| Formula | Space group | Method | Result |
|---|---|---|---|
| Cr4MnSe8Zn | F-43m, #216 | r2SCAN | average Bader volume of Zn 15.2 Å3; average Bader volume of Mn 15.1 Å3; average Bader volume of Cr 10.8 Å3; average Bader volume of Se 28.0 Å3 |
| CaN2OW | P1, #1 | r2SCAN | average Bader volume of Ca 11.7 Å3; average Bader volume of W 9.6 Å3; average Bader volume of O 12.4 Å3; average Bader volume of N 13.4 Å3 |
| C7H12O6 | P2_1, #4 | r²SCAN+rVV10 | average Bader volume of C 6.5 Å3; average Bader volume of H 4.8 Å3; average Bader volume of O 15.9 Å3 |
| Na3O6TiV2 | C2/m, #12 | r²SCAN+U | average Bader volume of Na 7.5 Å3; average Bader volume of Ti 6.9 Å3; average Bader volume of V 8.8 Å3; average Bader volume of O 13.3 Å3 |
| C16H16CuN2S4 | P2_1/c, #14 | r²SCAN+rVV10 | average Bader volume of N 11.1 Å3; average Bader volume of H 6.5 Å3; average Bader volume of Cu 14.7 Å3; average Bader volume of C 10.6 Å3; average Bader volume of S 29.6 Å3 |
| AlF4Ga | C2/m, #12 | r²SCAN+rVV10 | average Bader volume of Ga 22.3 Å3; average Bader volume of Al 3.0 Å3; average Bader volume of F 13.2 Å3 |
| C4H14Cl2NO8Sm | P2_1, #4 | r²SCAN+rVV10 | average Bader volume of N 12.2 Å3; average Bader volume of H 3.1 Å3; average Bader volume of Sm 14.8 Å3; average Bader volume of C 6.3 Å3; average Bader volume of O 16.4 Å3; average Bader volume of Cl 35.7 Å3 |
| Ag5Br12Pu | C2/m, #12 | r²SCAN+rVV10 | average Bader volume of Ag 18.3 Å3; average Bader volume of Pu 19.2 Å3; average Bader volume of Br 32.8 Å3 |
| C8H24Br3N4O4Pd | C2, #5 | r²SCAN+rVV10 | average Bader volume of N 11.5 Å3; average Bader volume of H 4.7 Å3; average Bader volume of Pd 13.4 Å3; average Bader volume of C 6.9 Å3; average Bader volume of O 16.8 Å3; average Bader volume of Br 37.3 Å3 |
| Co3Ni13 | Amm2, #38 | r2SCAN | average Bader volume of Co 10.3 Å3; average Bader volume of Ni 10.6 Å3 |
| BiSc2Yb | Cmcm, #63 | r²SCAN+rVV10 | average Bader volume of Yb 19.7 Å3; average Bader volume of Sc 19.5 Å3; average Bader volume of Bi 45.3 Å3 |
| Ru4SiV3 | R-3m, #166 | r2SCAN | average Bader volume of V 9.1 Å3; average Bader volume of Ru 16.6 Å3; average Bader volume of Si 10.9 Å3 |